crystal; system; method; remark; result
H at the coincidence interface of Mo(110) with β-Si3N4(0001); most stable site, one solute atom per 1.05 nm², matched at 15:2 surface cells, rotated by 19.5°, Si3N4 strained by 3.6% and 1.5%; r2SCAN meta-GGA; an idealized interface, with no sites tried inside the Si3N4; "nearest Mo neighbour distance from the H solute 1.80 Å; nearest Si neighbour distance from the H solute 2.19 Å; net Bader charge of the H solute -0.37 e; atomic volume of the H solute (Voronoi) 13.4 Å³"
H at the bcc Mo Σ5 (310)[001] symmetric tilt GB; solute at its minimum-energy site, area per solute 0.78 nm²; r2SCAN meta-GGA; -; "nearest Mo neighbour distance from the H solute 2.00 Å; net Bader charge of the H solute -0.45 e; atomic volume of the H solute (Voronoi) 10.3 Å³"